Computed values

We ran r2SCAN on HSE06 geometries on the Si–Si complex (Si(N)–Si(N)) in β-Si3N4 (P63/m) (charge +1, spin 1/2, on the N site with 3 Si at a mean 1.73 Å and the N site with 3 Si at a mean 1.73 Å, about C3 symmetry, nucleus: N with 3 Si at 1.71 to 1.73 Å, 5.42 Å from the atom with the most spin, mean of 3 alike) (remark: this charge is never the stable one) and found that its quadrupole coupling eQVzz/h of ¹⁴N is -2.20 MHz and its net spin on the atom (in its Voronoi cell) is 0.003 electrons.
When the B–Al complex (B(Ga)–Al(Ga)) in wurtzite GaN (charge +1, spin 1/2, about Cs symmetry, nucleus: N with 1 Al at 1.89 Å and 3 Ga at 1.95 to 1.96 Å, 2.89 Å from the atom with the most spin) is calculated with r2SCAN on HSE06 geometries, the quadrupole coupling eQVzz/h of ¹⁴N is -0.79 MHz and the net spin on the atom (in its Voronoi cell) is 0.046 electrons.
When the Ga–B complex (Ga(Al)–B(Al)) in wurtzite AlN (charge +1, spin 1/2, about C1 symmetry, nucleus: N with 3 Al at 1.88 to 1.90 Å, with the most spin) is calculated with r2SCAN on HSE06 geometries, the quadrupole coupling eQVzz/h of ¹⁴N is 5.68 MHz and the net spin on the atom (in its Voronoi cell) is 0.787 electrons.
When Fe replacing B in c-BN (charge -1, spin 2, about D2d symmetry, nucleus: N with 3 B at 1.50 to 1.51 Å and 1 Fe at 1.84 Å, 1.84 Å from the atom with the most spin, mean of 4 alike) is calculated with r2SCAN on HSE06 geometries, the quadrupole coupling eQVzz/h of ¹⁴N is -2.34 MHz and the net spin on the atom (in its Voronoi cell) is 0.104 electrons.